Calculated properties

The (001) face of orthorhombic PtRhLa2H [Amm2] was studied in r2SCAN+rVV10, where its surface energy equals 1.02 J/m².

The (110) surface of PaIn3 [Pm-3m] was studied in r2SCAN+rVV10, where its surface energy equals 1.38 J/m².

The (211) face of cubic PtYb [Pm-3m] was studied in r2SCAN+rVV10, where its surface energy equals 1.41 J/m².

Within r2SCAN+rVV10, the (11-2) face of monoclinic Cd2Cs2O3 [C2/m] is found to have a surface energy of 0.61 J/m².

The (110) face of tetragonal IrAcSi [I41md] was studied in DFT (r2SCAN), where its surface energy equals 1.08 J/m².

Within DFT (r2SCAN), the (10-10) surface of ThRu3B2 [P6/mmm] is found to have a surface energy of 2.31 J/m².

The (100) face of cubic Ir3AcB [Pm-3m] was studied in r2SCAN+rVV10, where its surface energy equals 1.99 J/m².

Within DFT (PBE), the (001) face of tetragonal Pb2Rh2Ba [I4/mmm] is found to have a surface energy of 0.46 J/m².